Calculated properties

r2SCAN+rVV10 gives a surface Ti atom (bonded to 9 Ti, and to 2 Cl of the adsorbate; 0.2 Å above the adsorbate-free surface's top heavy atom) beside reacted HfCl4 (split into Cl2Hf (on Ti) and 2 × Cl (on Ti)) on clean (0001) surface of titanium (surface coverage 0.84 nm⁻²) (remark: other products may be lower) a shortest Ti–Ti bond length of 2.85 Å, an upper end of the Ti–Ti bond-length range of 3.11 Å and a Ti–Cl(ads) bond length of 2.55 Å.